{"compound": "Na2Li2Ba3SrH12", "space_group": "P-4m2", "system": "lead substitutional on lithium (Pb_Li), 1 in 4", "method": "MACE-MPA-0 (machine-learned potential)", "ΔE_sub [eV]": 4.07}
{"compound": "rucklidgeite (PbBi2Te4)", "system": "two-dimensional crystal, 1 layer", "method": "r2SCAN+rVV10", "CBM depth below vacuum [eV]": 4.30}
{"compound": "Li4AlTaO6", "space_group": "Amm2", "system": "(010) surface, 15.5 Å film", "method": "LDA", "CBM depth below vacuum [eV]": 2.29}
{"compound": "In3GaSb4", "space_group": "P-43m", "method": "PET-MAD-S 1.6 (machine-learned potential)", "polycrystalline longitudinal elastic wave velocity vl [km s⁻¹]": 3.610, "polycrystalline transverse sound velocity [km s⁻¹]": 1.980, "Debye characteristic temperature from elastic data [K]": 204.0}
{"compound": "HfW3O8", "space_group": "P1", "method": "AM05", "density of states within about 0.4 eV of the Fermi energy [states/eV per atom]": 0.418}
{"compound": "Mo2SSe2Te", "space_group": "P3m1", "system": "antimony substitutional on tellurium (Sb_Te), 1 in 4", "method": "PBE+D3(BJ)", "a-axis lattice constant [Å]": 3.299, "unit-cell parameter c [Å]": 12.68, "⟨dNN⟩ (dopant site, 3-fold coordination) [Å]": 2.775, "atomic volume change ΔΩ/Ω0 [%]": -0.472}
{"compound": "GST", "space_group": "Cm", "method": "PBE", "E_form [eV/atom]": -0.07, "observed": "Ge2Sb2Te5 (layered tetradymite-like, P-3m1): formation enthalpy = -96.16 kJ/mol, or -0.1107 eV/atom (298 K, silver-saturated, extrapolated from 455-505 K, EMF of galvanic cells)"}
{"compound": "MoSn2", "space_group": "P6222", "method": "MACE-MPA-0 (machine-learned potential)", "atomic volume [Å3/atom]": 19.6}
{"compound": "Sc3In4GaBAl3N12", "space_group": "P3", "system": "neutral interstitial lithium (Li_i), 24-atom cell, from the pure elements", "method": "optB88-vdW", "remark": "doubtful: it includes the strain energy of another functional's geometry", "energy of formation [eV]": 1.12}
{"compound": "In2Ga3AlN6", "space_group": "P3m1", "system": "lead substitutional on indium (Pb_In) (site 2 of 2), 1 in 8", "method": "PBE+D3(BJ)", "remark": "doubtful", "net spin magnetisation per cell [μB]": 0.125, "largest local spin magnetic moment μ_spin [μB]": 0.028}
{"compound": "Ni3C", "space_group": "R-3c", "system": "Mn substituting for Ni, 1 in 24", "method": "PBEsol", "remark": "doubtful", "largest local spin magnetic moment μ_spin [μB]": 1.861}
{"compound": "SnPbI4", "space_group": "P2/m", "method": "PBE+D3(BJ)", "highest Γ-point phonon frequency of the simulation cell [cm-1]": 128.8, "mixing energy relative to PbI2 and SnI2 in the P-3m1 structure [meV/atom]": 0.399}